DFT results

According to rev-vdW-DF2, an ordered monolayer of the amine C6H7N (R-NH2 → RNH2*, R = phenyl) on bare (111)-oriented platinum surface (4.28 molecules per nm², 2 per cell) (remark: not every molecule is bonded to the surface) has an average number of bonds to the surface of 0.5 per molecule and a molecule–substrate bond length d(N–Pt) of 2.16 Å.
According to rev-vdW-DF2, an ordered monolayer of the phosphonic acid C12H11O3P (R-PO(OH)2 → RPO3H* + ½ H2, R = biphenyl-4-yl) on bare (110)-oriented RuAl surface (3.99 molecules per nm², 2 per cell) (remark: r2SCAN+rVV10's magnetism here may be an artefact) has an average number of bonds to the surface of 3 per molecule, an average O–Al bond length (molecule–surface) of 2.07 Å and an average O–Ru bond length (molecule–surface) of 2.26 Å.
According to rev-vdW-DF2, an ordered monolayer of the alkyne C8H6 (R-C≡CH → RCC* + ½ H2, R = phenyl) on bare (100)-oriented TiN surface (3.74 molecules per nm², 1 per cell) has an average number of bonds to the surface of 1 per molecule and a molecule–substrate bond length d(C–Ti) of 2.09 Å.
According to rev-vdW-DF2, an ordered monolayer of the phosphonic acid C2H7O3P (R-PO(OH)2 → RPO3H* + ½ H2, R = ethyl) on bare (110)-oriented tantalum surface (5.21 molecules per nm², 2 per cell) has an average number of bonds to the surface of 3 per molecule and an average O–Ta bond length (molecule–surface) of 2.27 Å.